Computed values

At the r²SCAN level, ordered W0.5Mo0.5(001) surface [Imma] (slab thickness = 18.0 Å) shows a D(E) averaged from about 0.2 eV below to about 0.2 eV above EF of 0.568 states/eV per atom.
At the GGA-PBE level, RuMnP2(001) surface [P21/m] (slab thickness = 18.0 Å) (remark: doubtful) shows a D(E) averaged from about 0.2 eV below to about 0.2 eV above EF of 0.752 states/eV per atom.